Computed values

PET-MAD-S 1.6 (machine-learned potential) predicts that monoclinic S1 Se3 Sn6 Te2 (No. 12) has a lowest optical phonon at the zone centre (negative if imaginary) of -89.97 cm⁻¹.

DFT-PBEsol predicts that tetragonal lanthanum nickel titanium oxide La₂NiTiO₆ (No. 123) (P = 6 GPa) has a density of states within about 0.2 eV of the Fermi level of 0.195 states/eV per atom and a spin polarisation near the Fermi level of 4.51 %.